According to r2SCAN, Pt4Se3S (I-42m, no. 121) (remark: doubtful: the cell and its end members may not have kept one structure) has an alloy formation enthalpy from the P42/mmc parent compounds PtS and PtSe of 14.72 meV per atom.